Computed values

| compound | system | method | remark | reaction energy of filling the O vacancy (negative if favourable) (from ½N2, charge 0 when empty and -1 when filled, Fermi level at the conduction band minimum) [eV] | reaction energy of filling the O vacancy (negative if favourable) (from ½N2, charge +2 when empty and -1 when filled, Fermi level at the conduction band minimum) [eV] |
|---|---|---|---|---|---|
| nitrogen substituting for oxygen in amorphous InGaZnO4 with a low density of 5.53 g/cm³ | first shell of the O site before the defect is introduced: Ga at 1.90 Å, In at 2.25, 2.25 and 2.32 Å | DD-PBE0 | a learned potential made the glass; not checked against measurements, and a related check on crystals missed; one site in one model | 1.49 | -0.16 |